Computed values

Ti(NMe2)4 adsorbed on fluorinated rutile SnO2(110), with 4.7 terminal F and 4.7 bridging F per nm², molecular adsorbate, areal density 0.78 nm⁻² | r²SCAN+rVV10 (remark: the gap nearly closes, so it's sensitive to the cell and method; at best metastable, as a reacted form is lower in r2SCAN+rVV10) | adsorption energy contribution from nonlocal vdW correlation -0.71 eV